formula; symmetry; system; method; remark; result
loss of one H atom from adsorbed CH2OH to the Al/Ir-terminated IrAl(110) surface, leaving HCHO* and H*; -; -; harmonic transition-state theory on r²SCAN+rVV10//rev-vdW-DF2; the same calculation in rev-vdW-DF2 missed its lab check on barriers; "log10(k_f/s⁻¹) at 200 °C 9.1; log10(k_f/s⁻¹) at 300 °C 9.7; log10(k_f/s⁻¹) at 400 °C 10.2; 300 °C reverse rate constant per site at unit coverages, log10(k/s⁻¹) 4.8"
amorphous InGaZnO4; -; "H atom (of a hydroxyl; nearest O at 0.987 and 1.88 Å; its O has Zn at 2.04 Å (which has 4 O), Zn at 2.09 Å (5 O), In at 2.15 Å (6 O)) at interstitial H (charge +1; as a hydroxyl; nearest metals Zn at 2.4 Å, Zn at 2.5 Å, Zn at 2.6 Å, In at 2.7 Å and Zn at 2.9 Å)"; r2SCAN; "such values missed their lab check, which had only other elements; a learned potential made the glass; includes a lasting rearrangement of the glass"; "²H quadrupolar coupling constant (C_Q) 0.226 MHz; electric field gradient asymmetry parameter 0.03"
BOC(CH3)(CHC(CH3)(O))(a) fragmentation to acac(a) + B(a) on (10-15)-oriented ruthenium; -; acac: acetylacetonate; harmonic transition-state theory on optB88-vdW//rev-vdW-DF2; the same calculation in rev-vdW-DF2 missed its lab check on barriers; "log10(k_f/s⁻¹) at 200 °C 3.8; log10(k_f/s⁻¹) at 300 °C 5.4; log10(k_f/s⁻¹) at 400 °C 6.5; 300 °C reverse rate constant per site at unit coverages, log10(k/s⁻¹) 6.3"
reaction C6H6* → cyclo[CCHCHCHCHCH]* + H* on Si-terminated tetragonal MoSi2(112); -; -; rev-vdW-DF2; not checked against measurements; energy of reaction with all species adsorbed separately -0.31 eV
titanium disilicide; #70; free-standing 0.81 nm diameter [010] nanowire, a < b < c setting, 30 atoms per wire unit cell, composition Ti10Si20, T = 300 K, transport along the wire axis; RPBE on rescaled r²SCAN geometries; "not checked against measurements; partly reconstructed from the ideal cut; functionals differ widely on its moments; very sensitive to the Fermi level"; "ballistic conductance 1.54 G₀; specific ballistic conductance G_b/A 0.229 ×10¹⁵ S/m²; ballistic conductance per unit area relative to bulk 0.391; fraction of bulk conductivity at the same constant scattering time 0.132; majority-spin fraction of the ballistic conductance 53 %"
an adatom of N on free-standing monolayer 2H-MoSe2; -; -; r²SCAN+rVV10; -; preferred charge state when the Fermi level lies at the middle of the band gap 0.00 e
O(2×1)/Mo(110) with threefold-hollow adsorption at θ_O = 0.5; -; "surface Mo atom (bonded to 2 O and 10 Mo, and to O of the adsorbate; 1.1 Å below the adsorbate-free surface's top heavy atom) beside intact adsorbed tricarbonyl(1,3-cyclohexadiene)ruthenium, at a coverage of 0.89/nm²"; r²SCAN ΔSCF on r²SCAN+rVV10 geometries; "its lab check passed, but had no case like this; at best metastable, as a reacted form is lower"; "Mo 3d5/2 binding energy (referenced to the Fermi level, calibrated to one measured line) 228.34 eV; Mo 3d5/2 BE shift from the substrate signal 0.45 eV; Mo 3d5/2 XPS shift due to initial-state effects, measured from the substrate's own peak 0.56 eV; final-state relaxation term in BE(Mo 3d5/2) − BE(substrate Mo 3d5/2) -0.11 eV"
amorphous indium-gallium oxide (1:5 In:Ga); -; "Ga atom (neighbours O at 1.84, 1.88 and 1.89 Å; H at 1.58 Å; nearest metal Ga at 2.77 Å; 1.58 Å from the defect) at an O vacancy holding one H (charge 0; as H on metal; the missing O was bonded to 1 In and 2 Ga; nearest metals Ga at 1.8 Å, Ga at 2.0 Å, In at 2.1 Å, Ga at 3.6 Å and Ga at 3.6 Å)"; HSE06 on r²SCAN geometries; "not checked against measurements; a learned potential made the glass; it may ionize in a larger cell; this method's Ga and In couplings were 30 to 70% too small in two measured radicals; the isotropic part lacks core polarization; this form is never the stable one in HSE06"; "⁶⁹Ga isotropic hyperfine coupling constant 155 MHz; principal value of A(⁶⁹Ga) with the smallest magnitude 145 MHz; ⁶⁹Ga hyperfine principal value (intermediate in magnitude) 147 MHz; gallium-69 principal hyperfine parameter A of largest magnitude 173 MHz"
O_i defect in amorphous In-Ga-Zn oxide, cation ratio In:Ga:Zn = 4:1:1; -; site relaxing to a peroxide at q = 0, d(O–In) = 2.21, 2.24 Å on the first O and 2.16, 2.19, 2.36 Å on the second; DD-PBE0; "a learned potential made the glass; not checked against measurements, and a related check on crystals missed; a single hole may be bound too weakly; one site in one model; includes a lasting rearrangement of the glass"; effective U of the defect -0.80 eV
interfacial Ti at coincident Cu(111)/w-AlN(000-1) (N-terminated); -; most stable interstitial site, 0.72 nm² per solute atom, 13:9 coincidence of surface unit cells, 13.9° in-plane rotation, strain in AlN of -2.2% and -2.2%; r2SCAN; "not checked against measurements; an idealized interface, with no sites tried inside the AlN"; impurity segregation energy with respect to the substitutional position in bulk Cu (negative = attractive) -1.63 eV
V_O defect in amorphous In-Ga-Zn oxide, In/Ga/Zn = 1/3/6; -; simulation cell of 154 atoms, sample ID 5; DD-PBE0 + transition-state theory with r²SCAN prefactors; "a learned potential made the glass; not checked against measurements"; "base-10 logarithm of the defect diffusivity in cm²/s at 100 °C in the +2 charge state -23.1; base-10 logarithm of the defect diffusivity in cm²/s at 200 °C in the +2 charge state -18.5; base-10 logarithm of the defect diffusivity in cm²/s at 300 °C in the +2 charge state -15.4; base-10 logarithm of the defect diffusivity in cm²/s at 400 °C in the +2 charge state -13.3"
gaseous SiH2(OMe)⁻; -; singlet, anion of: dihydrido(methoxo)silicon; ωB97X-D3(BJ); -; "Si–H interatomic distance (central atom to ligand) 1.559 Å; Si–O distance 1.746 Å; angle H-Si-H 92 deg; angle H-Si-O 98 deg"